Computed values

With HSE06, we obtain for an O atom (bonded to 3 Hf at 1.97 to 2.09 Å; 3.8 Å from the defect's centre; 3.2 Å into the amorphous HfO2 from the other interface) at an O vacancy (charge +1; spin moment 1 μB; 5.5 Å into the amorphous HfO2 from the interface) in a stack of bilayer of a-HfO$_2$ on top of a-SiO$_2$ (remark: one small model of the interface) an intrinsic-atomic-orbital (IAO) charge of O (ground state) of -0.68 e.
With HSE06, we obtain for an O atom (bonded to 3 Hf at 1.97 to 2.08 Å; 3.0 Å from the defect's centre; 0.6 Å into the amorphous HfO2 from the SiO2/HfO2 interface nearest the channel's upper face) at an O vacancy (charge +2; 1.6 Å into the amorphous HfO2 from the SiO2/HfO2 interface nearest the channel's upper face) in a stack of HfO$_2$-on-SiO$_2$ dielectric stack on the (001) surface of silicon (remark: one small model of the interface; includes a wider rearrangement of the stack; atoms move off their sites; the defect has rebonded away from its first site) an intrinsic-atomic-orbital (IAO) charge of O (ground state) of -0.71 e.
Calculations on an O atom (bonded to 2 Hf at 2.12 to 2.19 Å and 2 Zr at 2.14 to 2.29 Å; 2.4 Å from the defect's centre; 5.1 Å into the orthorhombic Hf0.5Zr0.5O2 from the interface) at an O vacancy (charge 0; 5.9 Å into the orthorhombic Hf0.5Zr0.5O2 from the interface) in a stack of interface model of orthorhombic Hf$_{0.5}$Zr$_{0.5}$O$_2$(100) on a-SiO$_2$ with HSE06 (remark: one small model of the interface; the alloy is an ordered stand-in) yield an intrinsic-atomic-orbital (IAO) charge of O (ground state) of -0.78 e.
With HSE06, we obtain for an O atom (bonded to 1 H at 0.97 Å and 3 Ga at 2.04 to 2.17 Å; bonded to the added H; 0.7 Å into the β-Ga2O3 from the interface) at interstitial H (charge +1; 0.1 Å into the amorphous Al2O3 from the interface) in a stack of non-crystalline Al$_2$O$_3$ on the (-201) plane of beta-phase Ga$_2$O$_3$ (remark: one small model of the interface; the glass has partly ordered) an intrinsic-atomic-orbital (IAO) charge of O (ground state) of -0.66 e.
Calculations on an O atom (bonded to 1 Si at 1.65 Å and 2 Ga at 1.96 to 2.11 Å; 0.1 Å into the amorphous SiO2 from the interface) in a stack of amorphous SiO2 on β-Ga2O3(001) with HSE06 (remark: one small model of the interface) yield an intrinsic-atomic-orbital (IAO) charge of O (ground state) of -0.80 e.
With HSE06, we obtain for an added O atom (bonded to 2 Si at 1.62 to 1.65 Å with an angle of 131°; 0.1 Å into the Si from the interface) at interstitial O (charge 0; 0.1 Å into the Si from the interface) in a stack of SiO$_2$/Si(001) under 1.5% biaxial compressive strain (remark: one small model of the interface) an intrinsic-atomic-orbital (IAO) charge of O (ground state) of -0.90 e.
Calculations on an O atom (bonded to 2 Si at 1.62 to 1.63 Å with an angle of 122°; 5.1 Å from the defect's centre; 4.5 Å into the amorphous Si4O5N2 from the other interface) at an O vacancy with added 2 F (charge 0; 1.5 Å into the amorphous Si4O5N2 from the interface) in a stack of Si$_4$O$_5$N$_2$/Si(001) with HSE06 (remark: one small model of the interface) yield an intrinsic-atomic-orbital (IAO) charge of O (ground state) of -0.90 e.
Calculations on an O atom (bonded to 2 Al at 1.69 to 1.71 Å with an angle of 121°; 3.2 Å from the defect's centre; 2.4 Å into the amorphous Al2O3 from the interface) at a Si dangling bond (backed by two Si and one O) (charge 0; spin moment 1 μB; 0.6 Å into the Si from the interface) in a stack of Al$_2$O$_3$/Si(001) with HSE06 (remark: one small model of the interface) yield an intrinsic-atomic-orbital (IAO) charge of O (ground state) of -0.93 e.
Calculations on an O atom (bonded to 3 Al at 1.75 to 1.93 Å; 1.2 Å from the defect's centre; 3.1 Å into the amorphous Al2O3 from the interface) at an O vacancy (charge +2; 3.1 Å into the amorphous Al2O3 from the interface) in a stack of bilayer of a-HfO$_2$ on top of a-Al$_2$O$_3$ with HSE06 (remark: one small model of the interface; atoms move off their sites; the defect has rebonded away from its first site) yield an intrinsic-atomic-orbital (IAO) charge of O (ground state) of -0.89 e.
Calculations on an O atom (bonded to 1 N at 1.47 Å, 1 Ga at 1.93 Å and 1 In at 2.25 Å; bonded to the added N; 1.6 Å into the amorphous InGaZnO4 from the interface) at an O vacancy with added N (charge +1; 0.3 Å into the amorphous InGaZnO4 from the interface) in a stack of bilayer of a-SiO$_2$ on top of a-InGaZnO$_4$ with HSE06 (remark: one small model of the interface; includes a wider rearrangement of the stack) yield an intrinsic-atomic-orbital (IAO) charge of O (ground state) of -0.52 e.
Calculations on an O atom (bonded to 2 Si at 1.63 Å with an angle of 122°; 4.3 Å from the defect's centre; 3.1 Å into the amorphous SiO2 from the interface at the Si face (0001) of 4H-SiC) at an O vacancy (charge 0; 5.4 Å into the amorphous SiO2 from the interface at the C face (000-1) of 4H-SiC) in a stack of nitrided SiO$_2$ film on the polar 4H-SiC surfaces with HSE06 (remark: one small model of the interface) yield an intrinsic-atomic-orbital (IAO) charge of O (ground state) of -0.94 e.
With HSE06, we obtain for an O atom (bonded to 1 H at 1.01 Å, 2 In at 2.13 to 2.30 Å and 1 Hf at 2.49 Å; bonded to the added H; 1.1 Å into the amorphous InGaZnO4 from the interface) at Hf on Ga's site with added H (charge +2; 2.3 Å into the amorphous InGaZnO4 from the interface) in a stack of bilayer of a-HfO$_2$ on top of a-InGaZnO$_4$ (remark: one small model of the interface; includes a wider rearrangement of the stack) an intrinsic-atomic-orbital (IAO) charge of O (ground state) of -0.79 e.
Calculations on an O atom (bonded to 3 Hf at 2.05 to 2.30 Å; 2.6 Å from the defect's centre; 1.7 Å into the amorphous HfO2 from the interface) at an O vacancy (charge +2; 1.1 Å into the amorphous HfO2 from the interface) in a stack of bilayer of a-HfO$_2$ on top of a-InGa$_3$Zn$_2$O$_8$ with HSE06 (remark: one small model of the interface; includes a wider rearrangement of the stack) yield an intrinsic-atomic-orbital (IAO) charge of O (ground state) of -0.82 e.
Calculations on an O atom (bonded to 1 Cl at 1.62 Å and 1 Al at 1.80 Å with an angle of 125°; bonded to the added Cl; 1.5 Å into the amorphous Al2SiO5 from the interface at the Ga face (0001) of GaN) at a Ga dangling bond (backed by three N) with added Cl (charge +2; at the interface at the Ga face (0001) of GaN) in a stack of Al$_2$SiO$_5$ on (0001) GaN with HSE06 (remark: one small model of the interface; includes a wider rearrangement of the stack; atoms move off their sites) yield an intrinsic-atomic-orbital (IAO) charge of O (ground state) of -0.69 e.
With HSE06, we obtain for an O atom (bonded to 3 Zr at 2.08 to 2.18 Å; 2.6 Å from the defect's centre; 4.5 Å into the amorphous ZrO2 from the other interface) at an O vacancy (charge 0; 5.5 Å into the amorphous ZrO2 from the interface) in a stack of amorphous ZrO2 on amorphous Al2O3 (remark: one small model of the interface) an intrinsic-atomic-orbital (IAO) charge of O (ground state) of -0.78 e.
With HSE06, we obtain for an O atom (bonded to 2 Si at 1.60 to 1.62 Å with an angle of 125°; 4.2 Å from the defect's centre; 2.8 Å into the amorphous SiO2 from the interface) at an O vacancy (charge 0; 2.9 Å into the amorphous SiO2 from the interface) in a stack of bilayer of a-Al$_2$O$_3$ on top of a-SiO$_2$ (remark: one small model of the interface) an intrinsic-atomic-orbital (IAO) charge of O (ground state) of -0.92 e.
With HSE06, we obtain for an O atom (bonded to 3 Al at 1.76 to 1.86 Å; 3.3 Å from the defect's centre; 1.7 Å into the amorphous Al2O3 from the interface) at a Ga dangling bond (backed by three As) with added F (charge 0; 0.6 Å into the In0.5Ga0.5As from the interface) in a stack of Al2O3 on In0.5Ga0.5As(110) (remark: one small model of the interface; the alloy is an ordered stand-in) an intrinsic-atomic-orbital (IAO) charge of O (ground state) of -0.89 e.
Calculations on an O atom (bonded to 3 Al at 1.82 to 1.88 Å and 1 Zn at 2.23 Å; 4.6 Å from the defect's centre; 0.2 Å into the amorphous Al2O3 from the interface) at an O vacancy (charge +2; 2.2 Å into the amorphous InGaZn4O7 from the interface) in a stack of amorphous Al2O3 on amorphous InGaZn4O7 with HSE06 (remark: one small model of the interface) yield an intrinsic-atomic-orbital (IAO) charge of O (ground state) of -0.94 e.